Cd2Cr9Pr (R-3m) by PBE -> length of lattice vector a 5.080 angstrom, lattice parameter c 23.97 angstrom
Hf2SnZrSi4O16 (Immm), -3.6% (001) biaxial strain by PBE -> length of lattice vector a 6.162 angstrom, lattice parameter b 6.331 angstrom, lattice parameter c 12.23 angstrom, theoretical density 6.512 g/cc, mean NN distance 1.828 angstrom, shortest Hf nearest-neighbour distance 2.035 angstrom